Computed values

GW (G0W0@PBEsol) gives the (100) surface plane of Zn2AlNO2 in No. 36 (4.7 Å film) a calculated direct gap E_g,dir of 4.514 eV.
HISS+SOC gives the (010) surface of RbTlO in C2/m (11.0 Å film) a calculated direct gap E_g,dir of 2.172 eV.